DFT results

[r²SCAN] MgSrBaS2Br2 (space group Cmcm) (remark: doubtful): me* = 0.68 m₀
[r2SCAN+rVV10+SOC] MgZn2WN4 (space group I-42m): me* = 0.65 m₀
[rev-vdW-DF2] CrClBr2 (space group C2/m): me* = 1.66 m₀
[r2SCAN+SOC] In2Ga2BAs5 (space group Cm): me* = 0.24 m₀